NbWMo2 (Imm2, orthorhombic)
functional: optB88-vdW
mean density of states in a window of roughly ±0.2 eV centred on E_F: 0.493 states/eV per atom
⟨v_F⟩: 7.307 10⁵ m/s

Hf7Ir (I4/mmm, tetragonal)
functional: PET-OMat-S (machine-learned potential)
stiffness matrix element C44: 21.74 GPa
Poisson's ratio (Voigt–Reuss–Hill average): 0.396
v_L (polycrystal): 3.267 km s⁻¹
shear sound speed (polycrystalline): 1.357 km s⁻¹
elastic-constant Debye temperature T_D: 166.3 K

AgPtSb (F-43m, cubic)
functional: DFT (PBEsol)
enthalpy of formation: -0.2 eV atom⁻¹

HfV2N (P4/nmm)
functional: MS1
enthalpy of formation: -0.9 eV atom⁻¹